Computed values

| formula | symmetry | system | method | remark | result | measured |
|---|---|---|---|---|---|---|
| Ge₂Sc₂S₅ | No. 164 | nanosheet, 1 layer thick | rev-vdW-DF2 | - | avg. NN distance r_NN 2.596 Å; height difference Δz between the highest and lowest atoms 12.14 Å; lattice constant a 3.761 Å | - |
| Mo₂N(112̄0) surface | No. 166 | 7.2 Å thick | GGA-PBEsol | - | work function Φ 4.19 eV | Mo2N (phase not stated): work function = 5.33 eV |
| CoNiSi4 | R-3m | - | PET-OMat-S (machine-learned potential) | - | formation energy -0.43 eV per atom | - |
| TiSiO₄(100) surface | No. 65 | 9.4 Å thick | GGA-PBE | - | electron affinity 6.80 eV | - |
| ZrTiC₂ | No. 166 | neutral point defect Ti_Zr, 28-atom host supercell | GGA-PBE | - | density of states within about 0.4 eV of the Fermi energy 0.171 states/eV per atom | - |
| InAl2P3 | Imm2 | (100) surface, 7.9 Å film | PET-MAD-S 1.6 (machine-learned potential) | - | specific surface energy 0.88 J m⁻² | - |
| Mo₃S₅Se | No. 8 | - | DFT-LDA | - | calculated smallest direct gap 1.338 eV | - |
| LiBeIrCu | F-43m | (110) surface, 7.8 Å film | r²SCAN | - | calculated bandgap energy 0.00 eV | - |
| NaHg | Cmcm | (001) surface, 8.0 Å film | PET-OMat-S (machine-learned potential) | - | specific surface energy 0.25 J m⁻² | - |
| Cu3Au-type Ni₃Mn(111) surface | - | 6.1 Å thick | GGA-PBEsol | - | avg. NN distance r_NN 2.451 Å; slab thickness between the outermost nuclei 4.143 Å; minimum atomic pair distance r_min 2.445 Å | - |
| Zr₃Cu₄Si₂ | No. 157 | point defect In_Si, 1 in every 6 substituted | GGA-PBEsol | doubtful: it includes the strain energy of another functional's geometry | ΔE_sub 2.01 eV | - |
| InTiF4 | P-43m | neutral In vacancy, 24-atom cell | GGA-PBEsol | - | mean outward NN displacement Δr around the defect 0.097 Å; maximum change in position of a host atom 0.097 Å | - |
| Ti | Fm-3m | (001) surface, 6.1 Å film | GGA-PBE | doubtful: it includes the strain energy of another functional's geometry | specific surface energy 1.64 J m⁻² | Ti (phase not stated): mean surface energy = 1.7 J/m² (high temperature, printed temperature unit doubtful) |
| BiSbS₃ | No. 8 | nanosheet, 2L | PET-OMat-S+D3(BJ) (machine-learned potential) | - | cleaving energy 0.32 J m⁻² | - |
| PbSn₃O₈(100) surface | No. 65 | 10.2 Å thick | PBE+D3 | doubtful: it includes the strain energy of another functional's geometry | specific surface energy 1.30 J m⁻² | - |
| body-centered tetragonal In | - | point defect Cd_In, 1 in every 27 substituted | GGA-PBEsol | - | ΔE_sub 0.13 eV | - |
| YScO₃(112̄0) surface | No. 156 | 7.1 Å thick | GGA-PBEsol | - | electron affinity 1.60 eV | - |
| α-PbO2-type GeO₂(100) surface | No. 60 | 4.3 Å thick | DFT-LDA | - | electron affinity 6.54 eV | - |
| Mg3Cd | - | (111) film, about 8 Å thick | DFT-LDA | - | lattice constant a 6.135 Å; avg. NN distance r_NN 3.056 Å; height difference Δz between the highest and lowest atoms 5.232 Å | - |
| Mo₂SSe₃ | No. 2 | - | HSE06@PBE | - | calculated largest energy gap near the Fermi level 1.283 eV; calculated E_gap (HOMO-LUMO) 1.283 eV | - |
| GaAlPSb | No. 156 | - | GGA-PBE | - | formation energy -0.22 eV per atom | - |
| CaF2-type CoSi₂ | - | point defect Ni_Co, 1 in every 8 substituted | GGA-PBEsol | - | ΔE_sub 0.08 eV | - |
| Td-WSe₂ | - | point defect Sb_Se (site 4 of 4), 12.5% Sb doping | PBE+D3(BJ) | - | calculated E_gap (HOMO-LUMO) 0.000 eV | - |
| KNaLi₂Te₂(110) surface | No. 51 | 9.3 Å thick | PBE+D3(BJ) | - | calculated bandgap energy 2.06 eV | - |